1. amorphous InGaZnO4 of low density (5.24 g/cm³), Ga atom (bonded to 4 O at 1.85 to 1.91 Å), defect-free, quenched sample 5: r2SCAN (remark: such values missed their lab check; a learned potential made the glass) quadrupole coupling C_Q of ⁷¹Ga 13.0 MHz, field-gradient asymmetry η 0.33